* YIrZn (P31m), substitutional Cu on the Zn site (CuZn), substituted fraction x = 1/9: r2SCAN meta-GGA ΔE_sub 0.64 eV
* Sc10Ga3Bi3 (P-62m), neutral Bi interstitial (Bi_i), 32 atoms per supercell: r2SCAN+SOC DOS within ~0.4 eV of EF 0.768 states/eV per atom